DFT results

Formula, Space group, Case, Method, Remark, Result
PbAl2ZrO6, R32, on the lattice of BaAl2ZrO6, PBE, -, computed band-gap energy 2.31 eV
Cr2HF, P-4m2, -, MACE-MPA-0 (machine-learned potential), not the ground state; doubtful: it relaxed to a cell whose proportions differ from the given one's by over 8%, lowest Γ-point phonon frequency excluding acoustic modes (imaginary reported as negative) -118.0 cm-1
CdHgSTe, P3m1, -, PBEsol, -, a-axis length 4.355 Å; lattice parameter c 7.166 Å; density 6.667 g/cm3; mean nearest-neighbor separation 2.614 Å
wurtzite AlSb, -, +3% shear deformation between [1-100] and [0001], LDA, -, elastic strain energy 1.890 meV per atom; shear stress τ 0.708 GPa